Computed values

* Pb₃GeO₈ (No. 3): r²SCAN shortest distance from O to its first shell of neighbours 1.882 Å, longest distance from O to its first shell of neighbours 2.216 Å